DFT results

At the DD-RSH-CAM level, Mo on Y's site in cubic Y2O3 in Ia-3 (on the 8a site with 6 O neighbours at a mean 2.28 Å) (remark: less sure for a partly filled d or f shell; the carriers may be the host's own; a charge may not be stable; the host's gap may be too wide) shows an ε(−/0) − Ev of 6.67 eV and an Ec − ε(−/0) of 0.41 eV.
At the ωB97X-D3(BJ) level, gaseous SiCl3(OCH2CF3)⁺ (doublet, cation of: trichloro(2,2,2-trifluoroethoxy)silane) shows a minimum Si–Cl distance between central atom and ligand of 1.984 Å, a longest center-to-ligand Si–Cl distance of 1.998 Å, a r(Si-O) of 1.748 Å, a minimum bond angle θ(Cl–Si–Cl) of 113 °, a max. bond angle Cl-Si-Cl of 115 ° and a smallest chlorine–silicon–oxygen angle of 103 °.
According to DFT-r2SCAN, an O atom (bonded to 1 In, 1 Ga and 1 Zn at 1.84 to 2.06 Å) in amorphous InGaZnO4 (pristine, quenched model 3) (remark: such values missed their lab check; a learned potential made the glass) has a ¹⁷O C_Q of 5.06 MHz and a quadrupolar asymmetry parameter ηQ of 0.41.
According to harmonic transition-state theory on RPBE//rev-vdW-DF2, the reaction Al(C2H5)Cl2* → AlCl2* + C2H5* on Al/Rh-terminated RhAl(110) has a log10 of the forward rate constant in s⁻¹ at 200 °C of 7.8, a log10 of the forward rate constant in s⁻¹ at 300 °C of 8.5, a log10 of the forward rate constant in s⁻¹ at 400 °C of 9.0, a log₁₀(k_−1/s⁻¹), reverse step, per site with θ = 1 for each reacting adsorbate, T = 300 °C of 8.3 and a log10 of the reactive sticking coefficient at 300 °C of -2.7.
At the transition-state theory on rev-vdW-DF2//r2SCAN+rVV10 level, the etch step H2O2(g) → H2O (near the surface, with no covalent bond to it) + O (on the site's own Si and its neighbour Si), with the surface's Si-Si parted (the first reaction of H2O2 near the Si-Si back bond of (*O)(*Si)(*SiH)SiH; O inserted in one of its back bonds) on silicon (100)-(2×1) with a single hydrogen on each dimer atom (1.18 nm^2 surface supercell) (remark: r2SCAN+rVV10 missed its lab check on barriers; another bond may react more easily) shows a log10 of the reaction rate per free site (s⁻¹) from the gas at 1 Torr and 25 °C of 0.7, a log10 of the reaction rate per free site (s⁻¹) from the gas at 1 Torr and 250 °C of 1.4, a log10 of the reaction rate per free site (s⁻¹) from the gas at 1 Torr and 600 °C of 1.9, a log10 of the rate constant (s⁻¹) from the adsorbed state at 25 °C of 6.7, a log10 of the rate constant (s⁻¹) from the adsorbed state at 250 °C of 9.1 and a log10 of the rate constant (s⁻¹) from the adsorbed state at 600 °C of 10.4.
At the r2SCAN-D4//ωB97X-D3(BJ) level, the gas-phase ion-pair formation e⁻ + Co(SiCl3)(CO)4 → Co(CO)4⁺ + SiCl3⁻ + e⁻ (remark: not checked against measurements; the double hybrid and the other functionals disagree; a ground state's spin is unsure) shows a thermochemical reaction threshold ΔE(0 K) of 8.00 eV.
At the r2SCAN+rVV10 level, the reaction Ti-O + H2O → Ti-OH + H-O of one molecule with one Ti-O bond in a-SrTiO3 (for one 1.87 Å bond taken as typical, with O (coordinated to 2 Ti and 2 Sr, at 89°, 91° and 136° to the bond) displaced from the attacked Ti (4-fold coordinated by O)) (remark: a learned potential made the glass; other bonds change too; rough, as the saddle's unstable mode wasn't resolved; leaves out any barrier to the bond's final parting; a higher saddle may lie on the way) shows a transition-state ΔZPE with respect to the free molecule and the bare glass of 0.01 eV.
At the ωB97M-V//PBE0-D3(BJ) level, the gas-phase reaction Nb(OiPr)5 → NbH(OiPr)4 + Me2CO (remark: not checked against measurements) shows a heat of reaction at 298 K (ΔH, negative if exothermic) of 170.5 kJ/mol, a ΔrG (298 K, 1 bar) of 113 kJ/mol, a ΔrG (500 K, 1 bar) of 72 kJ/mol and a ΔrG (700 K, 1 bar) of 32 kJ/mol.
According to DFT-PBEsol, wurtzite AlN containing 16.7 at.% scandium relative to total cations (biaxially strained (-2%) (0001) film, single Al40Sc8N48 SQS, coherent polarization reversal through the layered hexagonal phase) (remark: the same calculation in r2SCAN+rVV10 missed its lab check; real films switch at far lower fields) has an intrinsic Ec from the steepest slope of the path (forward) of 36.1 MV/cm and a homogeneous-switching coercive field from the path's steepest slope, backward of 36.2 MV/cm.
At the rev-vdW-DF2 level, splitting of chemisorbed SiF3I into adsorbed SiF3 and an iodine adatom on Si-terminated CoSi2(111) shows a breaking Si-I bond distance at the TS of 2.58 Å, a ν‡ (magnitude of the imaginary frequency, fixed slab) of 78 cm-1, a Bader charge on the adsorbate in the transition state (net) of -0.01 e and a zero-point vibrational energy correction to the forward reaction barrier of -0.02 eV.
According to LAK + defect scattering theory, the point defect B_{i} in tetragonal tungsten silicide in I4/mmm, no. 139 (remark: not checked against measurements; only the initial slope, as a whole at.% may add far less; may not be converged with the cell's size) has a direction-averaged residual resistivity per atomic percent in the dilute limit of 76.4 μΩ cm per at.%.
At the r2SCAN+rVV10 level, HCl adsorption on Si0.5Ge0.5(100), each dimer OH-terminated at Si and H-terminated at Ge, in an alternating (zigzag) arrangement along the row (associative (non-dissociative) adsorption at 0.82 nm⁻²) (remark: not checked against measurements; one random arrangement of the alloy) shows a binding energy to the surface (negative if bound) of -0.49 eV.
At the r2SCAN ΔSCF on r2SCAN+rVV10 geometries level, a C atom (in C2H8GaHfO3; bonded to 3 H and Ga; one of 2 alike) of the adsorbed product of the step Hf-O-H* + GaMe3 → Hf-O-GaMe2* + CH4 (earlier: HfCl4 binds at O-H and loses Cl as HCl, then H2O replaces the grafted group's Cl with OH, releasing HCl (three times)) on SiO2(101) (α-cristobalite, single SiOH: 4.9 nm⁻²) (surface coverage 0.61 nm⁻²) (remark: not checked against measurements; the product may have lower forms) shows a C 1s BE shift relative to C coordinated to 3 H and one Ga in trimethylgallium (TMG) vapor of -0.34 eV, an initial-state part of the C 1s shift (relative to C bonded to 3 H and Ga in gaseous GaMe3) of 0.34 eV and a final-state (screening) part of the C 1s shift (relative to C bonded to 3 H and Ga in gaseous GaMe3) of -0.68 eV.
At the ωB97M-V/C-PCM//B3LYP-D4 level, Si(SiH3)2(OH)-SiH3 + OH⁻ + N(CH3)4⁺ (aqueous Si–Si cleavage, Si cluster model) (3 extra explicit H2O, [preassociated etchant] = 1 M, associative mechanism) (remark: this method missed its lab check) shows a Gibbs free energy of the reactant complex relative to the separated reactants at 25 °C of -27.5 kJ/mol, a Gibbs energy of activation Δ‡G for TS1 measured from the isolated reactants (formation of the Si-O bond, 25 °C) of 20.4 kJ/mol, a relative free energy ΔG of the adduct IM1 at 25 °C (separated reactants taken as zero) of -6.8 kJ/mol, a relative Gibbs energy of TS2 (Si-Si cleavage, 25 °C, separated reactants = 0) of -1.2 kJ/mol, a Gibbs free energy change at 25 °C from the separated reactants to the second intermediate, with the bond broken and a new group bonded to the central atom of -25.6 kJ/mol and a free energy of the H-transfer transition state TS3 relative to the isolated reactants at 25 °C of -19.8 kJ/mol.
At the transition-state theory on CCSD(T)//PBE0-D3(BJ) level, the gas-phase reaction SnMe4 + HF → SnMe3F + CH4 (remark: not checked against measurements; the barrier from the reactants' complex may be much higher) shows a log10 of the pseudo-first-order rate coefficient (s⁻¹) at 200 °C under 100 Pa of the co-reactant of -7.6, a log10 of the pseudo-first-order rate coefficient (s⁻¹) at 300 °C under 100 Pa of the co-reactant of -5.6 and a log10 of the pseudo-first-order rate coefficient (s⁻¹) at 400 °C under 100 Pa of the co-reactant of -4.2.
At the DFT-r2SCAN level, Mn segregated at the Σ5 (310)[001] symmetric tilt grain boundary in fcc Rh (Rh substitutional site, 2.9 Å off the boundary plane, 1 solute/0.91 nm²) (remark: this method missed its lab check) shows an impurity segregation energy with respect to the substitutional position in bulk Rh (negative = attractive) of -0.03 eV.
According to DFT-r2SCAN, Rh self-diffusion along the coincidence interface of Rh(111) with N-terminated wurtzite AlN(000-1) (commensurate 4:3 interface supercell, rotated 30°, AlN strained -0.1%/-0.1%) (remark: this method missed its lab check; an idealized interface; may depend on the cell's width) has a formation energy of a Rh vacancy, E_f^vac of 0.47 eV and a SIA formation energy of Rh of 4.56 eV.
At the transition-state theory on r2SCAN+rVV10 level, the reaction Ru(tmm)(CO)3 → Ru(tmm)(CO)2* + CO* (Ru(tmm)(CO)3 = tricarbonyl(trimethylenemethane)ruthenium) at a full inhibitor layer of butanethiol (bound by BuSH → C4H9* + S* + ½ H2; 2.7 per nm²) on bare (110) face of tungsten (surface cell area 1.48 nm², p = 10 Pa) (remark: not checked against measurements; the inhibitors move aside, over an unknown barrier; the product can fall back, so it assumes a further step that takes 1 s; with estimated vibrations) shows a log10 of the net rate per site in s⁻¹ at 150 °C, ignoring competing reactions of -2.7, a log10 of the net rate per site in s⁻¹ at 250 °C, ignoring competing reactions of -5.4 and a log10 of the net rate per site in s⁻¹ at 350 °C, ignoring competing reactions of -7.2.
According to PBEsol on r2SCAN geometries, an extra La atom in organosilicate glass (SiCOH) with two methyl groups to three Si (charge 0, mean over cells' lowest sites) (remark: not checked against measurements; the glass is a bond-switching model) has an E_sol vs. bulk La of 1.13 eV and an E_sol vs. isolated La atom of -3.61 eV.
According to DFT-PBEsol, a coherent epitaxial Cu film on Ni(111) (remark: the same calculation in r2SCAN+rVV10 missed its lab check on wetting) has a per-atom energy of deposited monolayer 1 relative to the unstrained bulk metal (negative if the film wets the substrate) of -0.16 eV, a Δγ = (EML/sub − E_sub − N E_bulk)/A of -0.51 J/m², a binding energy per atom of the first monolayer relative to free atoms (positive = bound) of 4.24 eV and a subsurface burial energy of the first monolayer, per atom (negative if burial is favored) of 0.22 eV.
At the B2GP-PLYP-D3(BJ)//ωB97X-D3(BJ) level, the gas-phase dissociative ionization e⁻ + AlCl2(NMe3) → AlCl2⁺ + NMe3 + 2 e⁻ (remark: not checked against measurements) shows a thermochemical reaction threshold ΔE(0 K) of 9.25 eV.
According to DFT-HSE06, Mo on Nb's site in ferroelectric LiNbO3 in R3c (remark: less sure for a partly filled d or f shell; a charge may not be stable; the host's gap is unsure) has an ε(0/+) − Ev of 3.56 eV, an Ec − ε(0/+) of 1.67 eV, an ε(−/0) − Ev of 3.80 eV, an Ec − ε(−/0) of 1.43 eV, an ε(2−/−) − Ev of 4.00 eV and an Ec − ε(2−/−) of 1.23 eV.
According to r2SCAN+rVV10, one CO molecule in non-crystalline SiOCN with 11 atom % H (represented by Si40O40N18C10H14) (most favorable site in one cell, center to nearest glass atom 3.05 Å before insertion, shortest contact after insertion 2.34 Å for C–H, no thermal motion) (remark: the glass is a bond-switching model; for the intact gas, which may also react with the glass) has a largest harmonic wavenumber of the guest species with the host immobilized of 2200 cm-1, a 2nd largest harmonic wavenumber of the guest species with the host immobilized of 120 cm-1, a guest harm. vib. freq. (3rd highest, glass fixed) of 100 cm-1, a 4th largest harmonic wavenumber of the guest species with the host immobilized of 80 cm-1 and a 5th largest harmonic wavenumber of the guest species with the host immobilized of 60 cm-1.
At the transition-state theory on ωB97M-V//r2SCAN+rVV10 level, WOCl4 adsorbed on amorphous Si3N4 with 4.3 NH2 and 4.3 NH per nm² (1.16 nm² cell) (remark: not checked against measurements; includes a surface proton's move; one patch of a glass that a learned potential made; the slab has a lower form) shows a molecular desorption activation energy from the local Arrhenius slope at 250 °C of 1.95 eV, a lg(k_des/s⁻¹), molecular desorption, T = 150 °C of -4.7, a lg(k_des/s⁻¹), molecular desorption, T = 250 °C of -0.2, a lg(k_des/s⁻¹), molecular desorption, T = 350 °C of 2.8 and a lg(k_des/s⁻¹), molecular desorption, T = 450 °C of 4.9.
According to PBEsol on rescaled r2SCAN geometries, the point defect C_{i} in tetragonal dititanium nitride in P4_2/mnm, no. 136 (C_N plus the kicked-out N atom, p_CH4 = p_H2 = 1 bar, competing compounds not considered) (remark: not checked against measurements; the lowest interstitial has a host atom off its site, which may take a high barrier to reach; in the undisturbed crystal it would dissolve less, bind to vacancies much more strongly and perhaps move faster; beyond the dilute limit, so only a formal value) has a base-10 logarithm of the solid solubility of carbon at 100 °C in atoms per matrix atom of -0.9, a base-10 logarithm of the solid solubility of carbon at 400 °C in atoms per matrix atom of 2.1 and a base-10 logarithm of the solid solubility of carbon at 800 °C in atoms per matrix atom of 3.7.
At the LAK on r2SCAN geometries level, an O atom (bonded to 3 In at 2.03 to 2.11 Å) in amorphous In2O3 (pristine, quenched model 2) (remark: such values missed their lab check; a learned potential made the glass) shows a ¹⁷O C_Q of 3.26 MHz.
According to DFT-r2SCAN, interstitial F at the Si-terminated CoSi2(111)/Si-terminated 3C-SiC(111) coincidence interface (one solute per 1.10 nm² of interface, lattice-matched at 9:13 surface cells with a 13.9° twist, mismatch strain of 1.5% and 1.5% taken up by SiC) (remark: not checked against measurements; an idealized interface, with no sites tried inside the SiC; includes a transfer of charge that parted faces wouldn't have) has a surface segregation energy of an interstitial solute from bulk CoSi2 onto the SiC fracture surface (< 0 when bound) of -6.17 eV.
At the r2SCAN+rVV10 with HSE06 band edges level, Li on Cd's site in wurtzite CdSe in P63mc (remark: this method missed its lab check) shows a highest stable charge q of 0.00 e and a lower end of the stable charge-state range of -1 e.
At the HSE06 (relaxed in HSE06) level, the V_O+H complex in a-GaZnO with Ga:Zn = 1:5 (mean across sites) (remark: a learned potential made the glass; not checked against measurements; leaves out levels buried in the valence band, so may be too shallow; some of its traps are shallow in r2SCAN, and may ionise in a larger cell) shows a filled Kohn-Sham defect level relative to the conduction band minimum, charge -1 of -0.99 eV.
According to transition-state theory on PBEsol with r2SCAN+rVV10's prefactor, a single Ir adatom on Ir(111) with Ge in a quarter of its top layer (remark: not checked against measurements; the adatom is metastable, as it's lower once it enters or rearranges the surface; the adatom is partly embedded, or the surface buckles under it; the added element's arrangement is assumed; the prefactor is assumed, and may be tenfold off) has a per-path rate constant for adatom exchange with a surface atom at 25 °C of 2.7e+09 s⁻¹, a per-path rate constant for adatom exchange with a surface atom at 100 °C of 1.2e+10 s⁻¹, a per-path rate constant for adatom exchange with a surface atom at 250 °C of 6.2e+10 s⁻¹ and a per-path rate constant for adatom exchange with a surface atom at 400 °C of 1.6e+11 s⁻¹.
At the DLPNO-CCSD(T)/CBS//B3LYP-D4 plus ωB97M-V/SMD solvation level, the splitting of the silicon–chlorine bond of SiH2(SiH3)–Cl (a cluster mimicking silicon etched with a halogen) by solvent water with assistance from HF (microsolvated by 3 extra waters, 1 mol/L etchant, associative route) (remark: this method missed its lab check) shows a Gibbs free energy of the reactant complex relative to the separated reactants at 25 °C of 33.0 kJ/mol, a ΔGIM relative to the sum of the isolated reactants (adduct intermediate, T = 25 °C) of 29.6 kJ/mol, a ΔG‡ of the second TS (Si–Cl scission with H transfer, 25 °C) measured from the separated reactants of 43.6 kJ/mol and a free energy of the product complex with respect to the isolated reactants at 25 °C of 20.1 kJ/mol.
According to r2SCAN ΔSCF on r2SCAN+rVV10 geometries, a Zr atom (bonded to 4 Cl, and to 3 O of the surface) of intact adsorbed ZrCl4 on amorphous Al2O3 with 7.2 OH per nm² (coverage 0.90 per nm²) (remark: not checked against measurements; one small patch, and a learned potential made the glass; the surface is metastable, as it has a lower form; a bond of the surface opens; less sure for a transition metal in a compound) has a ΔEB(Zr 3d5/2) relative to Zr bound to 4 Cl in ZrCl4(g) of -1.90 eV, a Zr 3d5/2 initial-state shift vs. Zr bound to 4 Cl in ZrCl4(g) of -0.89 eV and a final-state term of ΔBE(Zr 3d5/2) vs. gas-phase ZrCl4 (reference Zr bonded to 4 Cl) of -1.01 eV.